LaMg2GeSi (I4mm) was studied in DFT-r2SCAN, where its n(Ge 4p) per atom summed over filled states equals 3.6, its normalized first moment of the occupied Ge 4p projected density of states about E$_F$ equals -2.65 eV, its n(Si 3p) per atom summed over filled states equals 3.5 and its normalized first moment of the occupied Si 3p projected density of states about E$_F$ equals -2.64 eV. Within DFT-r2SCAN, LiBaGe$_2$ (Pnma, #62) is found to have a n(Ba 5p) per atom summed over filled states of 6.0, a normalized first moment of the occupied Ba 5p projected density of states about E$_F$ of -13.67 eV, a n(Ge 4s) per atom summed over filled states of 1.5, a normalized first moment of the occupied Ge 4s projected density of states about E$_F$ of -8.15 eV, a n(Ge 4p) per atom summed over filled states of 3.4 and a normalized first moment of the occupied Ge 4p projected density of states about E$_F$ of -2.19 eV. Within DFT-r2SCAN, La$_2$Al (P-62m, #189) is found to have a n(La 5d) per atom summed over filled states of 2.2, a normalized first moment of the occupied La 5d projected density of states about E$_F$ of -1.23 eV, a n(La 4f) per atom summed over filled states of 0.1, a normalized first moment of the occupied La 4f projected density of states about E$_F$ of -0.76 eV, a n(Al 3p) per atom summed over filled states of 2.1 and a normalized first moment of the occupied Al 3p projected density of states about E$_F$ of -1.13 eV. Cs$_2$SrU$_2$O$_7$ (I4/mmm, #139) was studied in r2SCAN+U, where its n(Cs 5p) per atom summed over filled states equals 5.9, its band center ε_5p − E$_{VBM}$ of occupied Cs states equals -8.32 eV, its n(U 6d) per atom summed over filled states equals 1.7, its band center ε_6d − E$_{VBM}$ of occupied U states equals -3.98 eV, its n(U 5f) per atom summed over filled states equals 2.6 and its band center ε_5f − E$_{VBM}$ of occupied U states equals -1.58 eV. Within DFT-r2SCAN, Au$_2$RhIn (I-4m2, #119) is found to have a n(Au 5d) per atom summed over filled states of 9.6, a normalized first moment of the occupied Au 5d projected density of states about E$_F$ of -4.80 eV, a n(Rh 4d) per atom summed over filled states of 8.6, a normalized first moment of the occupied Rh 4d projected density of states about E$_F$ of -1.73 eV, a n(In 5s) per atom summed over filled states of 1.2 and a normalized first moment of the occupied In 5s projected density of states about E$_F$ of -6.51 eV. K$_2$InPuBr$_6$ (P2$_1$/c, #14) was studied in r2SCAN+U, where its n(K 3p) per atom summed over filled states equals 6.0, its band center ε_3p − E$_{VBM}$ of occupied K states equals -13.34 eV, its n(In 5s) per atom summed over filled states equals 1.9, its band center ε_5s − E$_{VBM}$ of occupied In states equals -2.49 eV, its n(In 5p) per atom summed over filled states equals 0.8 and its n(Pu 6d) per atom summed over filled states equals 1.9. Within DFT-r2SCAN, AgHfTeO$_6$ (C2/c, #15) is found to have a n(Te 5p) per atom summed over filled states of 1.2, a band center ε_5p − E$_{VBM}$ of occupied Te states of -5.76 eV, a n(O 2p) per atom summed over filled states of 5.0 and a band center ε_2p − E$_{VBM}$ of occupied O states of -2.84 eV. Sc3SnB (Pm-3m) was studied in DFT-r2SCAN, where its n(Sc 3d) per atom summed over filled states equals 1.8, its normalized first moment of the occupied Sc 3d projected density of states about E$_F$ equals -1.64 eV, its n(Sn 5s) per atom summed over filled states equals 1.5, its normalized first moment of the occupied Sn 5s projected density of states about E$_F$ equals -7.35 eV, its n(Sn 5p) per atom summed over filled states equals 3.5 and its normalized first moment of the occupied Sn 5p projected density of states about E$_F$ equals -2.07 eV.